Computed values

crystal	space group	theory	modulus of rigidity [GPa]	Young's modulus of elasticity [GPa]	Poisson's ratio (μ)	volumetric mass density [g/cm³]	B [GPa]	elastic anisotropy (universal index)
HgTl$_{4}$Br$_{6}$	P4/mnc	r2SCAN+rVV10	10.5	27.2	0.30	7.29	22.4	0.36